TiIrO4 in Cmmm, (100) surface, 6.4 Å film by PBEsol → work function 5.75 eV
platinum dibismuthide in I4/mmm, no. 139, (100)-oriented surface, t_film = 5.1 Å by PBE → work function 4.03 eV
ordered W0.5Mo0.5GeSi, (100)-oriented film, ca. 8 Å thick, in the ordered crystal's own setting by PBEsol → work function 4.51 eV
LiFeP in P4/nmm, (100) surface, 9.1 Å film by PBE (remark: doubtful) → work function 4.23 eV
TaSi in P63/mmc, no. 194, (0001)-oriented surface, t_film = 14.8 Å by LDA → work function 4.96 eV
FeB-type titanium monosilicide, (001)-oriented surface, t_film = 5.0 Å by r2SCAN → work function 4.36 eV
YSc2In2N5 in C2/m, no. 12, (100)-oriented surface, t_film = 9.5 Å by PBE → work function 5.02 eV
hcp Cu in P63/mmc, (10-11) surface, 7.9 Å film by PBE → work function 4.62 eV [experimental value: Cu (Fm-3m): work function = 4.8 eV (surface before alkali metal deposition)]
MgCu3 in R-3m, no. 166, (11-20)-oriented surface, t_film = 6.8 Å by revPBE → work function 3.38 eV
LiCu2P2 in I4/mmm, no. 139, (100)-oriented surface, t_film = 7.8 Å by PBE → work function 4.22 eV
HfTaC2 in R-3m, no. 166, (11-20)-oriented surface, t_film = 6.3 Å by PBE → work function 3.74 eV
Fe4Ni in C2/m, no. 12, (100)-oriented surface, t_film = 5.7 Å by PBEsol → work function 4.21 eV
TiNbGe2Si2 in C2, no. 5, (100)-oriented surface, t_film = 8.5 Å by PBE → work function 4.10 eV
WTiO4 in I-4m2, no. 119, (100)-oriented surface, t_film = 3.9 Å by r2SCAN → work function 3.88 eV
TiW2 in C2/m, (100) surface, 7.8 Å film by PBE → work function 3.68 eV
lithium cobalt oxide in P63mc, no. 186, (11-20)-oriented surface, t_film = 4.3 Å by WC → work function 4.54 eV [experimental value: LiCoO2 (R-3m): work function = 4.36 eV (p-type)]